{"compound": "ZnMgS₂(010) surface", "space_group": "No. 62", "system": "3.7 Å thick layer", "method": "r2SCAN+D3(BJ)-ATM", "remark": "doubtful: the cells may differ in a second way, such as a distortion that only some of them made, so their differences needn't come from the stated change", "electron affinity [eV]": 2.90}
{"compound": "Y3Co2", "system": "(0001) film, about 12 Å thick, with Er for the outermost Y", "method": "DFT (PBEsol)", "mean distance to the nearest neighbour [Å]": 2.747, "height between the outermost atoms [Å]": 9.700, "distance from a replaced site to the nearest atom of the rest of the film [Å]": 2.805}
{"compound": "orthorhombic LaYO3", "space_group": "Pnma", "method": "DFT (PBEsol)", "calculated widest gap near the Fermi level [eV]": 4.368, "calculated gap between filled and empty levels [eV]": 4.368}
{"compound": "WAlO4", "space_group": "C2/m", "system": "Pd substituting for Al, 1 in 8", "method": "r2SCAN+D3(BJ)", "substitution energy [eV]": 7.81}
{"compound": "Nb₂Te₃", "space_group": "No. 11", "method": "DFT (PBEsol)", "density of states within about 0.2 eV of the Fermi level [states/eV per atom]": 0.475, "shear modulus (Hill average) [GPa]": 43.97, "Young's modulus (Hill average) [GPa]": 110.6, "Poisson's ratio (Hill average)": 0.258, "longitudinal speed of sound in a polycrystal [km/s]": 4.098, "transverse speed of sound in a polycrystal [km/s]": 2.341}
{"compound": "AlBiTe₃(010) surface", "space_group": "No. 11", "system": "12.4 Å thick layer", "method": "r2SCAN meta-GGA", "electron affinity [eV]": 4.10}
{"compound": "GaCd₂AgSe₄", "space_group": "No. 8", "method": "r2SCAN+D4", "remark": "doubtful: it includes the strain energy of another functional's geometry", "formation energy [eV/atom]": -0.58}
{"compound": "Au₄MnHf", "space_group": "No. 123", "method": "SevenNet-0 (machine-learned potential)", "shear modulus (Hill average) [GPa]": 22.93, "Young's modulus (Hill average) [GPa]": 65.44, "elastic constant C11 [GPa]": 159.1, "elastic constant C12 [GPa]": 131.2, "elastic constant C13 [GPa]": 144.4, "elastic constant C33 [GPa]": 223.5}
{"compound": "Zn₃RhCa₃", "space_group": "No. 2", "system": "Sr_{Ca} center (8-fold site), 1 of 12 replaced", "method": "HSE06 hybrid DFT", "density of states within about 0.4 eV of the Fermi level [states/eV per atom]": 0.495}
{"compound": "Sn₂SrSe₃(101̄0) surface", "space_group": "No. 164", "system": "11.1 Å thick layer", "method": "r2SCAN meta-GGA", "ionization potential [eV]": 4.92}
{"compound": "Al₃Ga₄P₇", "space_group": "No. 119", "system": "O_{P} center (site 3 of 4), 14.3% O-doped", "method": "HSE06 hybrid DFT", "calculated widest gap near the Fermi level [eV]": 0.742, "calculated gap between filled and empty levels [eV]": 0.000}
{"compound": "CsRb2Au3Sb2", "space_group": "C2/m", "method": "DFT (PBEsol)", "volume [Å³/atom]": 32.8}
{"compound": "Ni₄Pt₃PdFe₄Co₄", "space_group": "No. 12", "method": "r2SCAN meta-GGA", "formation energy [eV/atom]": -0.12}
{"compound": "CuSbSe", "space_group": "Pnma", "system": "(010) surface, 8.2 Å film", "method": "TASK", "work function [eV]": 4.84}
{"compound": "CuNi", "system": "(001) surface slab, approximately 12 Å thick, with Ag on the outermost Cu sites", "method": "DFT (PBEsol)", "magnetic moment [μB/atom]": 0.13}
{"compound": "Mg₂SiO₄", "space_group": "No. 36", "system": "Lu_{Mg} center (4-fold site), 1 of 12 replaced", "method": "r2SCAN meta-GGA", "lattice constant a [Å]": 2.821, "lattice constant b [Å]": 9.527, "lattice constant c [Å]": 9.433, "mean distance from the doped site to its 4 nearest neighbours [Å]": 2.196, "change in volume per atom [%]": 4.446}